Pb3Si2GeC6 in P31m by PET-MAD-S 1.6+D3(BJ) (machine-learned potential) -> G$_H$ 83.50 GPa, polycrystalline Young's modulus (Hill) 206.0 GPa, highest Γ-point phonon frequency of the simulation cell 785.2 cm⁻¹, excess enthalpy over a mechanical mixture of P3m1 PbSiC$_2$ and P3m1 PbGeC$_2$ -4.608 meV per atom
monoclinic Ni$_2$GeSi in P2$_1$ by SevenNet-0 (machine-learned potential) -> G$_H$ 21.88 GPa, polycrystalline Young's modulus (Hill) 62.76 GPa